First-principles data

compound  functional  remark  log10 of the rate constant in cm³ molecule⁻¹ s⁻¹ (100 °C, high-pressure limit)  log10 of the rate constant in cm³ molecule⁻¹ s⁻¹ (200 °C, high-pressure limit)  log10 of the rate constant in cm³ molecule⁻¹ s⁻¹ (300 °C, high-pressure limit)  log10 of the rate constant in cm³ molecule⁻¹ s⁻¹ (400 °C, high-pressure limit)
gas-phase abstraction Ru(EtCp)2 + OH → Ru(cyclo[C(CH2CH2)CHCHCHCH])(EtCp) + H2O  transition-state theory with Eckart tunneling on PW6B95-D3(BJ)//ωB97X-D3(BJ)  not checked against measurements  -11.4  -11.8  -12.0  -12.1
the gas-phase protolysis Ni(CH2CHCH2)2 + HCl → Ni(CH2CHCH2)Cl + CH3CHCH2  transition-state theory with Eckart tunneling on r²SCAN-D4//ωB97X-D3(BJ)  the same calculation in ωB97M-V missed its lab check on rates  -14.5  -14.2  -13.9  -13.7